{"formula": "the aqueous cleavage of the B-O bond of B(OH)2-OSi(OH)3 (a cluster model of borosilicate glass) by H3PO4", "case": "3 further explicit waters, etchant at 1 mol/L, associative path", "xc": "LC-ωPBE-D3(BJ)/SMD//B3LYP-D4", "remark": "this method missed its lab check", "ΔGRC relative to isolated reactants (T = 25 °C) [kJ/mol]": 21.7, "G_rel of the 1st TS (forming B–O bond, 25 °C, zero at separated reactants) [kJ/mol]": 38.3, "relative Gibbs energy of the intermediate adduct (25 °C, separated reactants taken as zero) [kJ/mol]": 26.5, "ΔG(separated reactants → TS2) for B–O bond cleavage with transfer of hydrogen at 25 °C [kJ/mol]": 48.9, "G_rel of the product complex (25 °C, reference: infinitely separated reactants) [kJ/mol]": 27.6}
{"formula": "Al–N bond-breaking step in the wet etching of AlN (modeled by the Al(OH)2(H2O)-NHAl(OH)2(H2O) cluster) by aqueous HO2⁻ with retention of the etchant's O–O bond", "case": "3 additional explicit water molecules, 1 M etchant, pathway in which the metal first binds the incoming group", "xc": "ωB97M-V/C-PCM//B3LYP-D4", "remark": "this method missed its lab check; includes the metal's uptake of water; the metal may hold too few waters; forms with a further bridge, which can be much lower, were left out", "ΔGRC relative to isolated reactants (T = 25 °C) [kJ/mol]": -72.2, "ΔG(separated reactants → TS1) for Al-O formation with 2 H transfers at 25 °C [kJ/mol]": -17.5, "relative free energy of the pre-cleavage intermediate carrying a new non-aqua ligand on the metal (25 °C, sum of isolated reactants set to zero) [kJ/mol]": -60.2, "ΔG(isolated reactants → transition state 2) for cleavage of the Al–N bond at 25 °C [kJ/mol]": -12.3, "G_rel of the product complex (25 °C, reference: infinitely separated reactants) [kJ/mol]": -98.4}